PBEsol ΔSCF on r2SCAN+rVV10 geometries predicts that a surface Hf atom (bonded to 6 O, and to O of the adsorbate; 1.8 Å below the adsorbate-free surface's top heavy atom; one of 2 alike) beside reacted 2,2,6,6-tetramethyl-3,5-heptanedione (enol) (split into C11H19O2 (on Hf) and H (on O)) on hydroxylated monoclinic HfO2(-111), with 2.3 terminal OH and 2.3 bridging OH per nm² (coverage 0.57 per nm²) (remark: its lab check passed, but had no case like this; its calibration, in a metal, may not carry over; other products may be lower; less sure for a transition metal in a compound) has a Hf 4f7/2 core ionization energy (relative to the vacuum level of the surface with no adsorbate, calibrated using one experimental peak) of 21.09 eV.